DFT results

Zr4TiTe8 (space group C2/m) / r2SCAN+rVV10 / mean Bader basin volume (Zr) 15.4 Å³ / mean Bader basin volume (Ti) 12.0 Å³ / mean Bader basin volume (Te) 36.7 Å³
Ba4 Sr1 Te5 (space group I4/mmm) / r2SCAN+rVV10 / mean Bader basin volume (Ba) 29.4 Å³ / mean Bader basin volume (Sr) 22.2 Å³ / mean Bader basin volume (Te) 56.1 Å³
Cd3 Cl3 P1 (space group P-3m1) / r2SCAN+rVV10 / mean Bader basin volume (Cd) 20.3 Å³ / mean Bader basin volume (P) 26.7 Å³ / mean Bader basin volume (Cl) 29.2 Å³
Ga3 In1 (space group Cmcm) / r2SCAN meta-GGA / mean Bader basin volume (In) 23.2 Å³ / mean Bader basin volume (Ga) 19.4 Å³
Li1 Ni4 Pa1 (space group F-43m) / r2SCAN meta-GGA / mean Bader basin volume (Li) 3.2 Å³ / mean Bader basin volume (Pa) 20.6 Å³ / mean Bader basin volume (Ni) 14.0 Å³
Ga4 Pt2 Sr3 (space group C2/m) / r2SCAN meta-GGA / mean Bader basin volume (Sr) 19.6 Å³ / mean Bader basin volume (Pt) 32.7 Å³ / mean Bader basin volume (Ga) 24.3 Å³
Nb1 Ni2 Rh1 (space group Pmmn) / r2SCAN meta-GGA / mean Bader basin volume (Nb) 12.3 Å³ / mean Bader basin volume (Ni) 11.7 Å³ / mean Bader basin volume (Rh) 15.8 Å³
SiAs2 (space group Pnma) / r2SCAN+rVV10 / mean Bader basin volume (Si) 14.1 Å³ / mean Bader basin volume (As) 28.2 Å³
Cl6 Er1 K3 (space group P21/c) / r2SCAN+rVV10 / mean Bader basin volume (K) 21.3 Å³ / mean Bader basin volume (Er) 14.0 Å³ / mean Bader basin volume (Cl) 34.1 Å³
Cl8 N1 S2 Sb1 (space group P21/c) / r2SCAN+rVV10 / mean Bader basin volume (Sb) 12.2 Å³ / mean Bader basin volume (N) 16.1 Å³ / mean Bader basin volume (S) 18.4 Å³ / mean Bader basin volume (Cl) 30.1 Å³
Ca2Rh2Si (space group C2/c) / r2SCAN meta-GGA / mean Bader basin volume (Ca) 14.2 Å³ / mean Bader basin volume (Rh) 27.2 Å³ / mean Bader basin volume (Si) 17.9 Å³
O19 Rb2 Si8 Zn2 (space group C2) / r2SCAN meta-GGA / mean Bader basin volume (Rb) 24.9 Å³ / mean Bader basin volume (Zn) 10.9 Å³ / mean Bader basin volume (Si) 2.7 Å³ / mean Bader basin volume (O) 17.5 Å³
Cs4La3CeS8 (space group R-3m) / r2SCAN+rVV10 / mean Bader basin volume (Cs) 37.6 Å³ / mean Bader basin volume (La) 21.7 Å³ / mean Bader basin volume (Ce) 21.0 Å³ / mean Bader basin volume (S) 34.7 Å³
Ge1 S1 (space group Fddd) / r2SCAN meta-GGA / mean Bader basin volume (Ge) 18.6 Å³ / mean Bader basin volume (S) 24.4 Å³
Rh2 Sr2 Zn3 (space group C2/m) / r2SCAN meta-GGA / mean Bader basin volume (Sr) 20.2 Å³ / mean Bader basin volume (Rh) 24.9 Å³ / mean Bader basin volume (Zn) 19.1 Å³
B2 Cs1 H8 Na1 (space group R-3m) / r2SCAN meta-GGA / mean Bader basin volume (Cs) 37.7 Å³ / mean Bader basin volume (Na) 9.8 Å³ / mean Bader basin volume (B) 3.8 Å³ / mean Bader basin volume (H) 11.1 Å³